First-principles data

* FeCu$_3$ (P4/mmm, tetragonal): PBE magnetic moment per atom 0.00 μB/atom
* zinc-blende SiGe (F$\bar{4}$3m, cubic): GFN1-xTB (tight binding) average volume per atom 23.1 Å³ per atom
* In$_5$Sc$_3$N$_8$ (Cmm2, orthorhombic), +1.5% biaxial strain in the (010) plane: PBEsol average volume per atom 15.3 Å³ per atom
* BiSbSeTe$_2$ (Cm, monoclinic): PBE+D3(BJ) average volume per atom 30.5 Å³ per atom
* CsAuBr2Cl (Cm, No. 8), under 2 GPa pressure: PBE+D4 calculated E$_g$ 0.00 eV
* Pb$_6$SiO$_8$ (P6$_3$mc, hexagonal): PBE electron effective mass m* 0.39 m_e
* HgBa$_2$CoO$_4$ (P4/mmm, tetragonal): RPBE density of states N(E) averaged over approximately E$_F$ ± 0.2 eV 0.325 states/eV per atom, spin polarization ratio near the Fermi energy -55.50 %, largest single-site spin moment (m$_{max}$) 1.690 μB
* 4H-Au (P63/mmc): PBEsol minimum optical phonon frequency ω$_{min}$ at the Γ point (imaginary modes negative) 30.89 cm-1
* GeSi$_3$ (R3m, rhombohedral), +1% biaxial strain in the (0001) plane: LDA calculated E$_g$ 0.44 eV
* PtSTe (P2/m, monoclinic), Pm order with 67% unlike pairs: WC (remark: doubtful: it includes the strain energy of another functional's geometry) configurational energy (P21/m ordering taken as zero) -20.11 meV atom⁻¹
* α-quartz silicon(IV) oxide (P3$_2$21, trigonal), at 1.5 GPa: LDA (remark: doubtful) hole effective mass m$_h$* harmonically averaged over directions 3.124 m_e
* GaAl$_7$As$_8$ (P$\bar{4}$m2, tetragonal): HSE06 calculated E$_g$ 2.11 eV
* Sn2S3Se (P3m1): PBE (remark: doubtful: it includes the strain energy of another functional's geometry) enthalpy of formation -0.29 eV per atom
* V$_3$Au$_2$Zn (I$\bar{4}$2d, tetragonal): PBE magnetic moment per atom 0.00 μB/atom
* ZrNbTi$_2$Si$_4$ (Pmmm, orthorhombic): BLYP density of states N(E) averaged over approximately E$_F$ ± 0.2 eV 0.573 states/eV per atom
* CrPtS4 (P2/m), +1% biaxial strain in the (100) plane: HSE06 calculated E$_g$ 0.00 eV